Calculated properties

Task: estimate the RPBE//rev-vdW-DF2 result for the CHCHCCH2O/Ru(10-15) adsorption system (remark: the same calculation in rev-vdW-DF2 missed its lab check).
Answer: formation energy referenced to gas-phase CH4, H2O and H2 5.03 eV

Q: What does binary-encounter-Bethe (BEB) theory on Hartree-Fock orbitals with an ωB97M-V threshold give for gaseous B(vinyl) (name: vinylboron) (remark: not checked against measurements)?
A: The total EI cross section (70 eV) is 7.00 Å², the total EI cross section (100 eV) is 6.67 Å², the total EI cross section (200 eV) is 5.14 Å², the total EI cross section (500 eV) is 2.95 Å² and the total EI cross section (1000 eV) is 1.78 Å².

Q: What does DFT-r2SCAN give for Al on the Si site adjacent to C on the Si site (Al_Si–C_Si) in α-quartz SiO2 in #154 (charge 0, C1 symmetry, local vibrational mode: the 2nd highest of 2) (remark: its lab check passed, but had no case like this)?
A: The harmonic isotope shift ν(¹³C) − ν(¹²C) for substitution of the defect C atom is -35.4 1/cm.

Q: What does B2GP-PLYP-D3(BJ)//ωB97X-D3(BJ) give for the F-loss channel forming W(NH2)⁻ in DEA to gaseous WF(NH2) (remark: not checked against measurements; a ground state's spin is unsure)?
A: The thermochemical onset at 0 K is 5.67 eV.

Task: estimate the LAK on r2SCAN geometries result for an O atom (bonded to 2 In and 1 Zn at 2.06 to 2.08 Å) in amorphous In-Ga-Zn oxide (In:Ga:Zn = 3:2:1) (defect-free, quenched sample 1) (remark: such values missed their lab check; a learned potential made the glass).
Answer: nuclear quadrupole coupling constant C_Q of ¹⁷O 4.13 MHz

Q: What does DFT-PBEsol give for the [011]-oriented step edge on the aluminum-terminated (100) face of NiAl in #221 (unreconstructed, one layer high, from the vicinal (6 -1 1) surface with terraces 12.2 Å wide, third lowest-energy edge termination in PBEsol at midway chemical potentials, whose least coordinated atom is Al with 4 neighbours, with 1 more Al atom per period than the crystal and its terraces would have, mean over the Al atoms with 9 neighbours within 2.98 Å)?
A: The z − z_bulk (z along the outward normal of the vicinal surface) is 0.00 Å and the mean bond strain with respect to the bulk crystal is -0.1 %.

Q: What does HSE06-D3//r2SCAN+rVV10 give for pyrrole adsorbed on bare Si(100), with buckled dimers (p(2×2)) (coverage 0.85 per nm², intact) (remark: the same calculation in r2SCAN+rVV10 missed its lab check)?
A: The adsorbate binding energy E_b (more negative = stronger binding) is -1.86 eV.

Q: What does PBE0-D3(BJ) give for the gas-phase reaction BCl3 + H2S → BCl2(SH) + HCl (remark: not checked against measurements)?
A: The ΔH_rxn at 298 K is 4.0 kJ/mol and the ΔS_rxn at 298 K and 1 bar is 2 J/(mol K).